Calculated properties

rhombohedral CrF6Ir (space group R-3), T = 300 K / r²SCAN+U / lattice thermal conductivity within one 100 nm grain (a): 9.5 W/(m K) / lattice thermal conductivity within one 100 nm grain (b): 9.5 W/(m K) / lattice thermal conductivity within one 100 nm grain (c): 13 W/(m K)
monoclinic CH6N2 (space group P21/c) / r²SCAN+rVV10 / vibrational free energy (50 K): 253 meV/atom / vibrational free energy (100 K): 251 meV/atom / vibrational free energy (200 K): 246 meV/atom / vibrational free energy (298 K): 237 meV/atom / vibrational free energy (600 K): 193 meV/atom / vibrational free energy (1000 K): 103 meV/atom
monoclinic rubidium tantalate, electron carriers / r²SCAN+SOC (remark: The electrons are so heavy that they may hop rather than move in bands, which the calculation assumes) / highest power factor over relaxation time (300 K): 4.5 ×10¹⁰ W/(m K² s) / highest power factor over relaxation time (600 K): 3.8 ×10¹⁰ W/(m K² s) / highest power factor over relaxation time (900 K): 2.9 ×10¹⁰ W/(m K² s)
rhombohedral boron carbide / r²SCAN / Frohlich binding (hole): 16 meV / Frohlich binding (electron): 18 meV
monoclinic Al2BaMg2N4 (space group Cm) / r²SCAN / elastic constant (C46): 2.0 GPa
tetragonal HfMnO6Sr2 (space group I4/m) / r²SCAN+U / nearest neighbours (Mn–O): 1.90 Å / nearest neighbours (Hf–O): 2.06 Å / nearest neighbours (Sr–O): 2.65 Å
tetragonal La2MgNi2 (space group P4/mbm) / r²SCAN / plasma energy: 3.3 eV / root mean square Fermi speed: 0.37 ×10⁶ m/s / states of both spins at Fermi level: 0.69 per eV per atom / electron phonon coupling lambda: 0.64 / transport electron phonon coupling: 0.63 / phonon energy below which half of the transport coupling lies: 9.5 meV
orthorhombic BaBi2O6 (space group Fddd) / r²SCAN (remark: without LO-TO splitting) / highest zone-center phonon frequency: 593 cm⁻¹